DFT results

r2SCAN predicts that a neutral Si self-interstitial (Si_i) in Pt3IrZr2Si4 (P-4m2) (40-atom cell, from the pure elements) has an E_f of 3.7 eV.
HISS gives Ga2Au2HfLa (Amm2) a mean density of states in a window of roughly ±0.4 eV centred on EF of 0.509 states/eV per atom.
LDA predicts that the (010) V2TiC2 surface (Immm) (8.0 Å film) has a calculated bandgap energy of 0.0 eV.
PBEsol gives a neutral Cr-site vacancy (V_Cr) (site 2 of 3) in Ti2NbCr3N6 (P3m1) (48-atom cell) a mean density of states in a window of roughly ±0.4 eV centred on EF of 0.531 states/eV per atom, a spin polarisation in the vicinity of the Fermi level of 24.32 %, a total spin moment per cell of 23.96 μ_B and a maximum site-projected spin moment of 2.091 μ_B.
SCAN+rVV10 predicts that a neutral Pd vacancy (site 2 of 2) in Pd6InSb (P4/mmm) (32-atom cell, from the pure elements) (remark: doubtful: it includes the strain energy of another functional's geometry) has an E_f of 1.3 eV.
PBEsol gives neutral H at an interstitial site (H_i) in LiRbTe (P4/nmm) (48-atom cell) a calculated largest spacing between adjacent energy levels near the Fermi level of 2.015 eV and a calculated gap between the highest occupied and lowest unoccupied levels of 0.264 eV.
PBEsol predicts that the (110) surface of Pd2AgSn (Fm-3m) (9.0 Å film) has a mean density of states in a window of roughly ±0.2 eV centred on EF of 0.444 states/eV per atom.
PBEsol gives the (001) CuNi2 surface (I4_1/amd) (5.2 Å film) a surface energy per unit area of 2.3 J/m^2.
HSE06 predicts that a (100) film of FePt2Ni8 (about 12 Å thick (on the ordered crystal's own axes), with Mn for the outermost Pt) has a work function Φ of 3.7 eV.
PBEsol predicts that a neutral Cu-site vacancy (V_Cu) (14-fold site) in Al6Cu2Ni3Co (Amm2) (24-atom cell) has a mean density of states in a window of roughly ±0.4 eV centred on EF of 0.426 states/eV per atom.
PBEsol predicts that the (100) surface of Cu2AlTeSe2 (Cmc21) (11.8 Å film) has a mean density of states in a window of roughly ±0.2 eV centred on EF of 0.606 states/eV per atom.
HSE06 gives the (100) SnInRh2 surface (I4/mmm) (6.5 Å film) a calculated bandgap energy of 0.0 eV.